Computed values

[HSE06] monoclinic HgRhTeO₆ (C2/c): theoretical energy gap = 1.46 eV
[HSE06] orthorhombic Sr₃CrN₄ (Pbca): theoretical energy gap = 2.56 eV
[HSE06] monoclinic Sc₅HfN₅ (C2/m): theoretical energy gap = 0.00 eV
[GW (G₀W₀@r²SCAN)] trigonal MgZn₂N₂ (P3̄m1): theoretical energy gap = 1.55 eV
[HSE06] tetragonal Sr₂Pd₄BiAs₃ (P4̄m2): theoretical energy gap = 0.00 eV
[HSE06] monoclinic LaSmNI₂Br (C2/m) (remark: 4f levels left out): theoretical energy gap = 2.44 eV
[HSE06] monoclinic Ba₆PdS₅ (C2/m): theoretical energy gap = 2.11 eV
[HSE06] triclinic C₅H₇BrO₂Pd (P1̄): theoretical energy gap = 3.67 eV
[r²SCAN] Mg3Ag4Ga (Immm): theoretical energy gap = 0.00 eV
[r²SCAN] monoclinic La₄GeBi (P2₁/m): theoretical energy gap = 0.00 eV
[HSE06] triclinic C₁₈H₁₃BF₂N₂O₃ (P1̄): theoretical energy gap = 2.10 eV
[HSE06] monoclinic CsSbSiS₄ (P2₁/m): theoretical energy gap = 2.52 eV